Calculated properties

According to hybrid DFT (HSE06), an IrCu(100) slab (#12) (10.7 Å thick film) has a density of states within about 0.2 eV of the Fermi energy of 0.809 states/eV per atom.

According to MS-PBEl, the point defect In$_{Al}^{0}$ in ordered BaIn$_{3.5}$Al$_{0.5}$ (#115) (40 atoms/cell) has a density of states within about 0.4 eV of the Fermi energy of 0.295 states/eV per atom.

At the DFT (PBEsol) level, the point defect N$_{O}$ in Ba$_{3}$MgO (#221) (1/8 substitution) shows a density of states within about 0.4 eV of the Fermi energy of 0.930 states/eV per atom.

At the DFT (PBEsol) level, the point defect Hf$_{Pb}$ in PbSe$_{2}$ (#140) (1/8 substitution) (remark: doubtful) shows a substitution energy of -1.47 eV.

According to DFT (r2SCAN), the point defect v$_{Ga}^{0}$ in In$_{5}$Ga$_{2}$P$_{2}$As$_{5}$ (#44) (28-atom supercell, elemental reference states) (remark: doubtful: it includes the strain energy of another functional's geometry) has a defect formation energy of 4.00 eV.

At the TM level, the point defect As$_{N}$ (next to 2 Al and 2 Ga) in ordered In$_{0.25}$Ga$_{0.25}$Al$_{0.5}$N (#38) (1/32 substitution) (remark: doubtful: it includes the strain energy of another functional's geometry) shows a substitution energy of 2.03 eV.

At the DFT (r2SCAN) level, the point defect Cu$_{Au}$ in TiAu$_{2}$Al (#225) (1/16 substitution) shows a density of states within about 0.4 eV of the Fermi energy of 0.530 states/eV per atom.

At the hybrid DFT (HSE06) level, a CaMg$_{2}$P$_{2}$O$_{8}$(10$\bar{1}$1) slab (#147) (3.8 Å thick film) shows a calculated lowest direct band-gap energy E$_{dir}$ of 6.203 eV.

According to SevenNet-l3i5+D3(BJ) (machine-learned potential), ordered Hf$_{0.75}$Zr$_{0.25}$S$_{2}$ (#166) has a HfS$_{2}$–ZrS$_{2}$ mixing energy (R$\bar{3}$m endmembers as reference) of 0.800 meV atom⁻¹.

In the lab, undoped MgTiO3 (geikielite, R-3) shows a band gap of 3.7 eV. According to BEEF-vdW, Sn substituting for Mg in LiNbO3-type MgTiO3 (R3c) (1 in 8) has a calculated width of the largest electronic gap close to E$_{F}$ of 2.091 eV and a calculated energy gap between occupied and unoccupied states of 1.231 eV.

At the DFT (PBEsol) level, a Sc$_{5}$AsSe$_{5}$(100) slab (#12) (11.4 Å thick film) shows an E$_{vac}$ − E$_{F}$ of 3.77 eV.

According to DFT (PBEsol), ordered Ba$_{0.5}$Sr$_{0.5}$La$_{4}$Mg (#139) has a heat of formation of 0.03 eV per atom.

According to DFT (PBEsol), Ta7Nb5Cr4 (P-43m) has a heat of formation of 0.07 eV per atom.

At the hybrid DFT (HSE06) level, a (001) film of Mg3PdIn (about 9 Å thick (on the ordered crystal's own axes), with Sn for the outermost In) (remark: doubtful) shows an E$_{vac}$ − E$_{F}$ of 4.16 eV.

At the rev-vdW-DF2 level, a 2D sheet of CuBiSeTe (#166) (1 ML) shows an E$_{vac}$ − E$_{VBM}$ of 5.16 eV.

According to DFT (r2SCAN), the point defect Ga$_{Zn}$ in YPdZn (#157) (1/9 substitution) has a cell length a of 7.275 Å, a c of 3.832 Å, an average of the 4 shortest interatomic distances from the doping site of 2.694 Å and a volumetric strain based on volume per atom of 0.018 %.

At the rVV10 level, ordered HfS$_{1.2}$Se$_{0.8}$ (#12) shows a cell volume per atom of 24.1 Å³ per atom.

At the DFT-LDA level, a Ba$_{5}$Zn$_{4}$Ga(101) slab (#123) (11.7 Å thick film) shows an E$_{vac}$ − E$_{F}$ of 1.66 eV.

At the DFT (r2SCAN) level, the point defect v$_{Sb}^{0}$ in CoSb$_{2}$O$_{6}$ (#162) (27 atoms/cell) (remark: not the ground state) shows an average nearest-neighbor outward relaxation at the defect site of 0.299 Å and a maximum host-atom displacement of 0.387 Å.

At the DFT (r2SCAN) level, a KLi$_{2}$SbSe$_{4}$(100) slab (#121) (10.5 Å thick film) shows an E$_{vac}$ − E$_{VBM}$ of 6.09 eV.

According to HISS, the point defect Pb$_{In}$ in In$_{2}$MnTeO$_{8}$ (#65) (1/4 substitution) has a calculated energy gap between occupied and unoccupied states of 1.094 eV, a cell spin magnetic moment of 7 μB and a maximum site-projected spin moment of 3.401 μB.

According to WC, Lu$_{5}$Tl$_{3}$ (#193) has a density of states within about 0.4 eV of the Fermi energy of 0.994 states/eV per atom.

According to DFT (PBEsol), the (101) surface of NaAlPo2 (I4/mcm) (5.3 Å film) has an average nearest-neighbor distance of 2.876 Å, a slab thickness between the outermost nuclei of 3.737 Å and a shortest nearest-neighbor distance of 2.719 Å.

According to r2SCAN+SOC, a Mg$_{3}$RhPt$_{2}$(10$\bar{1}$0) slab (#164) (3.8 Å thick film) (remark: doubtful: it includes the strain energy of another functional's geometry) has a specific surface energy of 1.78 J/m².

At the hybrid DFT (HSE06) level, Zn substituting for Al in GaAlPAs (Pmm2) (1 in 8) (remark: doubtful: it includes the strain energy of another functional's geometry) shows a substitution energy of 1.73 eV.

According to hybrid DFT (HSE06), a Sn$_{2}$NiF$_{6}$(10$\bar{1}$0) slab (#147) (5.1 Å thick film) has an average nearest-neighbor distance of 2.040 Å, a slab thickness between the outermost nuclei of 3.320 Å and a shortest nearest-neighbor distance of 1.968 Å.

According to DFT (r2SCAN), a (100) film of Co2Ge (about 7 Å thick) has a density of states within about 0.2 eV of the Fermi energy of 0.617 states/eV per atom, a spin polarization near E$_{F}$ of -36.95 % and a maximum site-projected spin moment of 2.072 μB.

According to r2SCAN+D3(BJ), the point defect S$_{i}^{0}$ in MgZn$_{5}$S$_{5}$Se (#8) (36-atom supercell, elemental reference states) (remark: doubtful: it includes the strain energy of another functional's geometry) has a defect formation energy of 1.78 eV.

At the BLYP level, the point defect Zr$_{Ti}$ in Co$_{2}$TiO$_{4}$ (#74) (1/4 substitution) (remark: not the ground state; doubtful: it includes the strain energy of another functional's geometry) shows a substitution energy of -0.48 eV.

According to N12, the point defect Cl$_{O}$ (6-fold site) in Fr$_{3}$MnO$_{4}$ (#44) (1/16 substitution) has a cell spin magnetic moment of 9 μB and a maximum site-projected spin moment of 2.379 μB.

At the DFT (r2SCAN) level, a NiAl$_{5}$(11$\bar{2}$0) slab (#164) (8.4 Å thick film) shows a calculated bandgap energy of 0.00 eV.

At the HSE06+D3(BJ) level, a sheet of Nb2CSTe (P3m1) (1 layer) (remark: doubtful) shows an E$_{vac}$ − E$_{F}$ of 5.74 eV.